Calculated properties

| Formula | Symmetry | System | Functional | Remark | Total magnetic moment per atom [μB/atom] |
|---|---|---|---|---|---|
| orthorhombic Li5Mn | Cmmm | on the lattice of MnPt5 | LDA | - | 0.60 |
| cubic NiPtSi | F-43m | on the lattice of PtPdSi | HSE06 | doubtful | 0.00 |